First-principles data

compound; symmetry; case; theory; result
CaZnAsCl; R-3m; sheet, 2 layers; LDA; computed band gap E_g 1.16 eV
(112̄0)-oriented MgBe₂Zn₂S₅ surface; No. 160; 7.3 Å thin film; r²SCAN; CBM depth below vacuum 2.83 eV